Simulation summary

Cleavage through a sheet of Cr on Rh sites in the (111) plane of Rh (Fm-3m) (4.0 Cr per nm² or 1 per 4 primitive cells of the plane, neutral cell, cut between atomic planes 2.19 Å apart) was studied in RPBE on rescaled r2SCAN geometries (remark: the same calculation in r2SCAN missed its lab check), where its change in relaxed cleavage energy per chromium atom (energy of segregation from the crystal to the cleaved surface, negative means embrittlement) equals 0.25 eV and its relative change in relaxed W_sep vs. the pure crystal equals 4.2 %.